1. Sr₂Cu₂CoO₂Se₂ (space group I4/mmm): r2SCAN+rVV10 E_form -1.55 eV per atom
2. Ba₃Au₈ (space group Immm): DFT-r2SCAN E_form -0.67 eV per atom